NiPtTe$_2$ [P$\bar{3}$m1] was studied in PET-OMat-S (machine-learned potential), where its atomic volume equals 20.4 Å3/atom.